Formula  Space group  System  Theory  Strain energy per atom [meV atom⁻¹]  Uniaxial normal stress (compression negative) [GPa]
alpha-cristobalite SiO2  P41212  -1% uniaxial strain along [001]  non-SCC DFTB (tight binding)  0.152  -0.363
Pb5 Se1 Te4  R-3m  -3% uniaxial deformation along [11-20]  GFN1-xTB (tight binding)  4.509  -1.600